ordered In$_{0.25}$Al$_{0.75}$P$_{0.75}$As$_{0.25}$ (space group Pm) was studied in r2SCAN, where its mean atomic volume equals 22 A^3/atom.
ordered ZnSe$_{0.4}$Te$_{0.6}$ (space group Imm2) was studied in r2SCAN, where its mean atomic volume equals 26 A^3/atom.
W2S3Se (space group Pc) was studied in r2SCAN+D3(BJ), where its mean atomic volume equals 19 A^3/atom.
Within r2SCAN, ordered LaZr$_{0.5}$Ti$_{0.5}$Si (space group P$\bar{4}$m2) is found to have a mean atomic volume of 24 A^3/atom.
Within HSE06, ordered SrS$_{0.25}$Se$_{0.75}$ (space group Cmmm) is found to have a mean atomic volume of 30 A^3/atom.
NbWPtAl$_{3}$ (space group R3m) was studied in vdW-DF3-opt2, where its mean atomic volume equals 15 A^3/atom.
Within SevenNet-l3i5 (machine-learned potential), YRu$_{4}$As$_{12}$ (space group Im$\bar{3}$) is found to have a mean atomic volume of 19 A^3/atom.
Within r2SCAN, V$_{3}$C (space group Pmmn) is found to have a mean atomic volume of 12 A^3/atom.
Within PBEsol, CaMgBi$_{2}$ (space group P4/nmm) is found to have a mean atomic volume of 29 A^3/atom.
Within r2SCAN, Sc$_{2}$BiTe (space group C2/m) is found to have a mean atomic volume of 26 A^3/atom.
Within r2SCAN, ordered NbCu$_{2}$Al$_{0.75}$Ga$_{0.25}$ (space group I4/mmm) is found to have a mean atomic volume of 14 A^3/atom.
Within PET-MAD-S 1.6 (machine-learned potential), In$_{4}$Al$_{4}$N$_{2}$As$_{3}$P$_{3}$ (space group Cm) is found to have a mean atomic volume of 21 A^3/atom.